Computed values

* BaRh2Zn2 in Fddd, No. 70: DFT-r2SCAN formation energy from the elements -0.35 eV/atom